Computed values

At the r²SCAN level, Zn₂SnO₄ (P₄₁₂₂) with 25% of the Sn sites occupied by W (3.1×10²¹ cm⁻³) (neutral dopants on a regular lattice, r2SCAN cell of the dopant-free crystal) (remark: the same calculation in HSE06 missed its lab check; dopant states pin the Fermi level, so the carrier count is an estimate) shows a relative change in optical effective mass due to spin-orbit coupling for the undoped host with rigid bands at the same electron density of 0.0 %.
According to r²SCAN, rutile GeO2 (P42/mnm) with Cl on 3.12% of the O sites (2.2×10²¹ cm⁻³) (periodic array of neutral dopants, at the undoped r2SCAN lattice) (remark: the same calculation in HSE06 missed its lab check) has a relative change in optical effective mass due to spin-orbit coupling for the undoped host with rigid bands at the same electron density of 0.0 %.